At the GGA-PBE level, GaAlAsSb in R3m (+4.5% shear strain between [0001] and [1-100]) shows a computed band gap of 0.00 eV.

At the r²SCAN level, cubic Zr₄C₃N in Pm3̄m, #221 (on the lattice of Ti4C3N) shows a computed band gap of 0.00 eV.

At the WC level, rhombohedral ordered Si₀.₅Sn₀.₅ in R3m, #160 shows a computed band gap of 0.28 eV.

At the r²SCAN+rVV10 level, L11 CoPt (no spin) shows a computed band gap of 0.00 eV. When CoPt (phase not stated) is measured, the band gap is 0 eV (metallic, no gap).

At the GFN1-xTB (tight binding) level, trigonal HfSi₃C₄ in P3m1, #156 shows a computed band gap of 1.06 eV.

According to GGA-PBEsol, orthorhombic TiSi₂O₆ in C222, #21 has a computed band gap of 4.21 eV.

According to DFT-LDA, monoclinic ordered GaP₀.₄As₀.₂Sb₀.₄ in Cm, #8 has a computed band gap of 0.26 eV.

According to r²SCAN, ScNbP2Br2 in Pm has a computed band gap of 0.81 eV.

According to r²SCAN+rVV10, V2SSe3 in P3m1 (+2% biaxial strain in the (0001) plane) has a computed band gap of 0.00 eV.

According to r²SCAN+rVV10, tetragonal VWO₅ in I4mm, #107 (on the lattice of SnWO5) has a computed band gap of 0.00 eV.

According to HSE, orthorhombic PbHg₂ZnTe₄ in Pmm2, #25 (+1% biaxial strain in the (001) plane) has a computed band gap of 0.70 eV.

At the GGA-PBEsol level, InAlAsSb in Ima2 (Cm order) shows a computed band gap of 0.00 eV.

According to HSE06+D3(BJ), rhombohedral Li₂TaVO₆ in R3, #146 (on the lattice of Li2TaNbO6) has a computed band gap of 3.86 eV.

At the GGA-PBEsol level, hexagonal Ru₃Ni in P6̄m2, #187 (+3% biaxial strain in the (0001) plane) shows a computed band gap of 0.00 eV.

At the LAK level, cubic CaIn in Pm3̄m, #221 (+1% uniaxial strain along [111]) shows a computed band gap of 0.00 eV.

According to GGA-PBEsol, orthorhombic PdPt in Imm2, #44 has a computed band gap of 0.00 eV.

According to r²SCAN, cubic Cu₃SbS₄ in I4̄3m, #217 has a computed band gap of 0.55 eV. Measurements on Cu3SbS4 (famatinite, I-42m) find a band gap of 0.74 eV (298 K).

According to GFN1-xTB (tight binding), an isolated sheet of ordered W₀.₅Mo₀.₅S₂ (+0.5% biaxial strain in its plane) has a computed band gap of 1.58 eV.

According to optB88-vdW, trigonal ordered MoS₀.₂₅Se₁.₇₅ in P3m1, #156 (-0.8% biaxial strain in the (0001) plane) has a computed band gap of 0.60 eV.

At the PBE0@PBE level, Ge4SSe2Te in Pm shows a computed band gap of 1.65 eV.

At the GGA-PBEsol level, Cr2VAs2I2 in C2/m (+1% biaxial strain in the (001) plane) shows a computed band gap of 0.00 eV.

At the GGA-PBEsol level, hexagonal zinc monoselenide in P6₃mc, #186 (on the lattice of ZnS) shows a computed band gap of 1.72 eV. When unstrained ZnSe (phase not stated) is measured, the band gap is 2.7 eV (300 K, direct; zincblende and wurtzite not distinguished).

According to HSE, Hf4S5Se3 in Cm (at 4 GPa) (remark: doubtful: the step to a band edge, which was taken from another method's bands, may not hold here) has a computed band gap of 0.88 eV.

At the HSE level, rhombohedral ordered Hg₀.₅Zn₀.₅Se₀.₅Te₀.₅ in R3m, #160 shows a computed band gap of 0.60 eV.